Compound & Space group & Case & Method & Remark & Surface energy γ [J m-2] \\
\hline
Gd$_{3}$Os & Pnma & (100) surface & r2SCAN meta-GGA & - & 1.1 \\
orthorhombic dimanganese boride & - & (131) surface & r2SCAN meta-GGA & - & 2.7 \\
Ti$_{2}$Fe$_{3}$Pt$_{3}$ & Pmmm & (110) surface & r2SCAN meta-GGA & - & 2.3 \\
bismuth oxide & P-3m1 & (10-11) surface & r2SCAN meta-GGA & perhaps lowered by a distortion & 0.2 \\